Simulation summary

[AM05] MgScPdSn (F4̄3m): volume per atom = 19 Å³/atom